Computed values

alpha-gallium mononitride, In_Ga–V_Ga pair, charge -3 by r2SCAN => Bader charge of N (one atom 1.4 Å from the defect's centre) -1.54 e, Bader charge of N (one atom 2.3 Å from the defect's centre) -1.60 e, Bader charge of N (mean over 2 atoms 2.6 Å from the defect's centre) -1.58 e, Bader charge of Ga (mean over 4 atoms 2.8 Å from the defect's centre) 1.60 e, Bader charge of N (mean over 2 atoms 3.3 Å from the defect's centre) -1.62 e, Bader charge of Ga (mean over 2 atoms 3.5 Å from the defect's centre) 1.61 e